{"formula": "Ga₂In₃As₄Sb", "sg": "R3m, #160", "case": "at 3 gigapascals", "xc": "r2SCAN", "lowest zone-center optical phonon frequency (negative if imaginary) [1/cm]": 26.25}